Formula, Symmetry, System, Theory, Remark, Effective mass of electrons [mₑ]
carbon bisulfide, Cmce, under 4 GPa pressure, HISS, -, 0.81
C₈H₉N₃O₂Se₂, P-1, -, DFT (r2SCAN), doubtful, 7.04
C16H16N2Te4, P-1, -, r2SCAN+D3(BJ)+SOC, doubtful, 3.04
C₂H₆Br₅SeTa, Cmc2₁, "+1.6% (100) biaxial strain, out-of-plane dimension fixed", optB88-vdW, doubtful, 4.19